[r2SCAN with HSE06 band edges] hexagonal ZnWN2 (space group P63/mmc), point defect C_N, in equilibrium with the phases into which the crystal would decompose: formation energy with Fermi level in mid gap = 0.77 eV
[DD-RSH-CAM] orthorhombic LuBiO3 (space group Pnma), point defect Va_O, site 8d at 0.18 0.56 0.67 (remark: further charges may be stable): transition level above valence band (+2/0) = 2.53 eV, transition level below conduction band (+2/0) = 1.97 eV
[r²SCAN] trirutile CuTa2O6, (001) surface plane, terminated by half a plane of CuO2, with TaO2 beneath: surface energy = 1.42 J/m2
[HSE] kappa-Al2O3, point defect Be_Al, site 4a at 0.18 0.35 0.2 (remark: further charges may be stable): transition level above valence band (0/-1) = 0.78 eV, transition level below conduction band (0/-1) = 6.21 eV